According to DFT-r2SCAN, HfIr deposited on HfSiO4 (remark: a learned potential made the glass) has a work function of the parted electrode of 3.51 eV and a unrelaxed work of separation of 2.66 J/m².